Computed values

1. B4C [Cm, No. 8], Na interstitial: hybrid DFT (HSE06) (remark: this charge state isn't settled) nearest-neighbour distance dNN of Na (neighbour: B), charge -1 2.00 Å